Calculated properties

We ran r2SCAN+rVV10 on KHf2S4 (P2/m) and found that its states at Fermi level with spin-orbit coupling is 0.31 per eV per atom and its cohesive energy with spin-orbit coupling is 5.50 eV/atom.

We ran r2SCAN+rVV10 on SrCuSb (I41md) and found that its states at Fermi level with spin-orbit coupling is 0.18 per eV per atom.

When Au6ScCa5 (Cmmm) is calculated with r²SCAN, the states at Fermi level with spin-orbit coupling is 0.62 per eV per atom.

When Al2Pt9Ni (P4/mmm) is calculated with r²SCAN, the states at Fermi level with spin-orbit coupling is 0.92 per eV per atom and the cohesive energy with spin-orbit coupling is 5.31 eV/atom.

When AlGa3Au4La2 (P-4m2) is calculated with r²SCAN, the states at Fermi level with spin-orbit coupling is 0.52 per eV per atom.

When AlPt6La2Si (Pmmn) is calculated with r²SCAN, the states at Fermi level with spin-orbit coupling is 0.43 per eV per atom and the cohesive energy with spin-orbit coupling is 5.77 eV/atom.

When Ru2MnTa (Fm-3m) is calculated with r²SCAN, the states at Fermi level with spin-orbit coupling is 0.81 per eV per atom and the cohesive energy with spin-orbit coupling is 6.14 eV/atom.

When Pu3Cs3SbSe8 (R-3m) is calculated with r2SCAN+rVV10, the states at Fermi level with spin-orbit coupling is 0.76 per eV per atom.

When Ti2PaSr3O9 (P-3m1) is calculated with r²SCAN, the states at Fermi level with spin-orbit coupling is 0.21 per eV per atom.

When Ga4Au3Cu7 (C2/m) is calculated with r²SCAN, the states at Fermi level with spin-orbit coupling is 0.28 per eV per atom.

When Zn2Au4La (I4/mmm) is calculated with r²SCAN, the states at Fermi level with spin-orbit coupling is 0.42 per eV per atom.

When TaZr2C3 (I4/mmm) is calculated with r²SCAN, the states at Fermi level with spin-orbit coupling is 0.22 per eV per atom and the cohesive energy with spin-orbit coupling is 7.83 eV/atom.

When La6RuBi2 (P-62m) is calculated with r2SCAN+rVV10, the states at Fermi level with spin-orbit coupling is 0.77 per eV per atom.

We ran r²SCAN on Au2MgBa2 (Ibam) and found that its states at Fermi level with spin-orbit coupling is 0.42 per eV per atom.

We ran r²SCAN on Zn5Au2Ru (I4/mmm) and found that its states at Fermi level with spin-orbit coupling is 0.32 per eV per atom.

When BiAg2Pd (F-43m) is calculated with r²SCAN, the states at Fermi level with spin-orbit coupling is 0.31 per eV per atom.